Within r²SCAN+D3(BJ), Td-WTe₂ is found to have a density of states N(E) averaged over approximately E_F ± 0.4 eV of 0.222 states/eV per atom. Within TASK, cubic BaAgSi (P2₁3) is found to have a density of states N(E) averaged over approximately E_F ± 0.4 eV of 0.452 states/eV per atom.